GGA-PBE gives InAl2Ga3N6 (Pm) a density of 5.317 g/cc, a mean distance to the closest neighbouring atom of 1.941 Å, a cell parameter a of 5.618 Å, a length of lattice vector b of 3.236 Å, a lattice parameter c of 7.937 Å and an angle between the a and c axes of the conventional cell of 90.05 deg.
LDA gives a two-dimensional structure of Ge$_2$SSe (P2$_1$/m) (4L) an electron affinity χ of 3.84 eV.
BLYP predicts that Hf3N4 (Fd-3m) has an orientationally averaged effective hole mass (harmonic average) of 0.656 mₑ.
SevenNet-0 (machine-learned potential) gives PdCo$_5$NiAgIn$_4$ (Pmm2) a cell volume per atom of 16.9 Å³ per atom.
GGA-PBE predicts that the (11$\bar{2}$0) surface of PtPdSi$_4$ (R$\bar{3}$m) (4.4 Å thin film) has a surface energy per unit area of 0.86 J/m².
HSE gives a two-dimensional structure of BiSbSTe$_2$ (R3m) (2L) (remark: doubtful) an electron affinity χ of 5.43 eV.
GGA-PBEsol predicts that the (100) surface of YAgTe$_2$ (P$\bar{4}$2$_1$m) (6.9 Å thin film) has an electron affinity χ of 4.06 eV.
GGA-PBE predicts that the (100) surface of Hg$_5$Se$_2$Te$_3$ (C2) (20.5 Å thin film) has a mean distance to the closest neighbouring atom of 2.692 Å, a separation of the film's two opposite outermost atomic planes of 20.04 Å and a shortest interatomic distance d$_{min}$ of 2.458 Å.
GGA-PBE gives the (11-20) surface of HgZnSSe (P3m1) (6.0 Å film) an E$_{vac}$ − E$_{VBM}$ of 5.74 eV.
r²SCAN gives MgCdSeS (Cm) a highest Γ-point phonon frequency of the simulation cell of 321.8 cm^-1.
PW91 predicts that a neutral missing Ta atom (site 2 of 2) in tantalum tungsten molybdenum phosphide Ta2WMoP4 (Amm2) (24-atom host supercell, chemical potentials taken from the elemental phases) (remark: doubtful: it includes the strain energy of another functional's geometry) has an energy of formation of 3.08 eV.
GGA-PBEsol predicts that the (11$\bar{2}$0) surface of YSeH (P$\bar{6}$m2) (3.8 Å thin film) has an E$_{vac}$ − E$_{VBM}$ of 5.61 eV.
GGA-PBEsol gives the (001) surface of CuAl5 (P2/m) (20.0 Å film) (remark: doubtful: it includes the strain energy of another functional's geometry) a surface energy per unit area of 0.91 J/m².
r²SCAN predicts that a chromium dopant on an iridium site (Cr$_{\mathrm{Ir}}$) in IrO$_2$ (P4$_2$/mnm) (1 of 8 replaced) (remark: doubtful) has a net μ$_{spin}$ per cell of 0.641 Bohr magnetons and a maximum site-projected spin moment of 2.158 Bohr magnetons.
MACE-MPA-0+D3(BJ) (machine-learned potential) predicts that Mo$_3$WS$_4$Se$_4$ (R3m) has a cell volume per atom of 18.7 Å³ per atom.
PBE+D3(BJ) gives a two-dimensional structure of SnGeS$_4$ an E$_{vac}$ − E$_{VBM}$ of 6.75 eV.